compound  symmetry  case  method  result
Co2Ni3Al3  Amm2  at 7.5 GPa  DFT-PBEsol  longest Ni bond length in the first coordination shell 2.909 Å; volumetric change -3.571 %
nickel silver indium antimonide (Ni3Ag6InSb)  Cm, monoclinic  -0.5% uniaxial strain along [010]  DFT-r2SCAN  longest Ni bond length in the first coordination shell 3.008 Å
ordered Sr0.25Ca1.75Ni  P1, triclinic  +1.5% biaxial strain in the (100) plane  DFT-r2SCAN  longest Ni bond length in the first coordination shell 2.326 Å; ε_⊥ (normal to the (100) plane) -0.913 %
RhCo3Ni2 intermetallic  Amm2, orthorhombic  +1.2% biaxial strain in the (001) plane  DFT-PBEsol  longest Ni bond length in the first coordination shell 2.626 Å; ε_⊥ (normal to the (001) plane) -0.976 %
Co3Ni3Cu2  Pmn21  -  DFT-PBEsol  longest Ni bond length in the first coordination shell 2.502 Å
Pt7Ni5 intermetallic  Pmm2, orthorhombic  +2% biaxial strain in the (010) plane  DFT-PBEsol  longest Ni bond length in the first coordination shell 2.755 Å; ε_⊥ (normal to the (010) plane) -1.625 %
ScNiAl2 intermetallic  Cmcm, orthorhombic  +1.2% uniaxial strain along [100]  DFT-r2SCAN  longest Ni bond length in the first coordination shell 2.937 Å; ⟨ε_⊥⟩ -0.387 %
Ni3Ag2In intermetallic  C2, monoclinic  at 10 GPa  DFT-r2SCAN  longest Ni bond length in the first coordination shell 2.946 Å; volumetric change -5.838 %
alpha-nickel molybdate  -  +1.6% biaxial strain in the (100) plane  DFT-HSE06  longest Ni bond length in the first coordination shell 2.106 Å; ε_⊥ (normal to the (100) plane) -1.683 %
PtNi7 intermetallic  Cmmm, orthorhombic  +2.4% biaxial strain in the (001) plane  DFT-PBEsol  longest Ni bond length in the first coordination shell 2.652 Å; ε_⊥ (normal to the (001) plane) -3.036 %
Fe7Ni intermetallic  Pmmm, orthorhombic  -0.75% biaxial strain in the (001) plane  DFT-r2SCAN  longest Ni bond length in the first coordination shell 2.474 Å; ε_⊥ (normal to the (001) plane) 0.595 %
Co4Ni3Cu intermetallic  P2/m, monoclinic  -1% uniaxial strain along [010]  DFT-PBEsol  longest Ni bond length in the first coordination shell 2.494 Å; ⟨ε_⊥⟩ 0.273 %